Calculated properties

CdInAsS in R3m | PBEsol (remark: without LO-TO splitting) | highest zone-center phonon 270 cm⁻¹
MgScCu2Ga2 in P-3m1, (11-20) surface, 10.6 Å film | HSE06 | theoretical band gap 0.00 eV
stannite-type SnCdCu₂Se₄, substitutional Hf on the Sn site, 1 of 4 replaced | PBEsol | substitution energy -1.66 eV
(001) PdSr₂O₃ surface in Immm, film 12.7 angstroms in thickness | r²SCAN | mean distance to the nearest neighbour 2.188 Å | distance between the film's outermost nuclei 10.51 Å | shortest distance between two atoms 2.003 Å
(100) ordered Mg₀.₅Zn₀.₅Se surface in Pna2₁, film 10.6 angstroms in thickness | GAM (remark: doubtful: it includes the strain energy of another functional's geometry) | surface energy 0.33 J/m²
Ga₂Pd₄HfSc in P6̄m2, substitutional W on the Hf site, 1 of 4 replaced | PBEsol | density of states within about 0.4 eV of the Fermi level 0.544 states/eV per atom
(101̄0) ordered Si₀.₅Sn₀.₅ surface in P3̄m1, H-capped slab of thickness 14.7 Å | LDA | theoretical band gap 0.59 eV
(110) ZnRhRuTi surface in F4̄3m, film 4.3 angstroms in thickness | HSE06 | density of states within about 0.2 eV of the Fermi level 0.509 states/eV per atom
HfZrCu3 in Cmcm | r²SCAN | lattice constant a 3.005 Å | lattice constant b 25.15 Å | lattice constant c 4.201 Å | density 9.632 g/cm³ | mean distance to the nearest neighbour 2.581 Å | shortest distance between two atoms 2.421 Å
CaCuO2 in P4/mmm, Zn substituting for Cu, 1 in 8 | r²SCAN | substitution energy -0.95 eV
ordered In₀.₁Al₀.₉Sb in P1, neutral Al vacancy (site 9 of 9), supercell size: 40 atoms, reference: pure elements | r²SCAN (remark: doubtful) | formation energy 2.78 eV
(110) AlFe₂W surface in P4/mmm, film 12.1 angstroms in thickness | r²SCAN | density of states within about 0.2 eV of the Fermi level 0.916 states/eV per atom
(100) SnCs₂Br₄I₂ surface in I4/mmm, film 15.9 angstroms in thickness | r²SCAN+SOC (remark: doubtful: it includes the strain energy of another functional's geometry) | surface energy 0.09 J/m²
delafossite CuScO₂ in R3̄m, substitutional Cr on the Sc site, 1 of 7 replaced | r²SCAN | net spin moment of the cell 3 μB | largest spin moment on one atom 2.604 μB
PdRbCsSe₂ in C2/m | BEEF-vdW | shear modulus (Hill average) 11.07 GPa | Young's modulus (Hill average) 28.78 GPa | highest zone-centre vibration of the computed cell 209.2 cm⁻¹ | Poisson's ratio (Hill average) 0.299 | longitudinal speed of sound in a polycrystal 2.826 km/s | transverse speed of sound in a polycrystal 1.512 km/s
V₃ScB₈ in P6/mmm, neutral B vacancy (site 1 of 2), supercell size: 48 atoms, reference: pure elements | PBEsol | formation energy 2.62 eV
ordered HfZr₀.₅Ti₀.₅O in C2/m | vdW-DF-cx | density of states within about 0.4 eV of the Fermi level 0.337 states/eV per atom
Mn₂BaPAs in I4mm, substitutional Te on the As site, 1 of 5 replaced | r²SCAN+rVV10 (remark: doubtful: the cells may be in different spin or electronic states, so their differences needn't come from the stated change) | density of states within about 0.4 eV of the Fermi level 0.593 states/eV per atom
(112̄0) AuYSi surface in P6̄m2, film 8.5 angstroms in thickness | MS1 | density of states within about 0.2 eV of the Fermi level 0.430 states/eV per atom
Cu₄Au₂La₃ in C2/m, neutral La-on-Au antisite defect, supercell of 27 atoms | HSE03 | density of states within about 0.4 eV of the Fermi level 0.649 states/eV per atom
Co₄IrNb in F4̄3m, neutral N interstitial, supercell size: 24 atoms, reference: pure elements | HSE06 (remark: doubtful: it includes the strain energy of another functional's geometry) | formation energy 0.37 eV
GaCa₂Si in Amm2 | HSE06 | density of states within about 0.2 eV of the Fermi level 0.213 states/eV per atom | mean Fermi velocity 6.015 10⁵ m/s
Hf4O in Fdd2, (110) surface, 14.9 Å film | HISS | density of states within about 0.2 eV of the Fermi level 0.456 states/eV per atom
TaHf₄Se₁₀ in P3̄m1 | optB88-vdW | density of states within about 0.4 eV of the Fermi level 0.239 states/eV per atom